DFT results

r²SCAN with semicore states predicts that a Ga atom (bonded to 5 O at 1.86 to 2.11 Å) in amorphous InGaZnO4 (defect-free, quenched sample 1) (remark: such values missed their lab check; a learned potential made the glass) has a ⁷¹Ga NMR quadrupolar coupling parameter C_Q of -29.0 MHz.